DFT results

Compound, Case, Functional, Remark, Ni-Cl bond length in the transition state (breaking bond) [Å], "Imaginary frequency of the transition state (magnitude, rigid slab) [cm⁻¹]", net adsorbate charge at the transition state from Bader analysis [e], ΔZPE‡ (forward) [eV]
reaction Ni(tmeda)Cl2* → Ni(tmeda)Cl* + Cl* on Al-terminated Ni2Al3(10-11), tmeda: tetramethylethylenediamine, rev-vdW-DF2, it probably has a faster way to split, 2.79, 37, -2.84, 0.00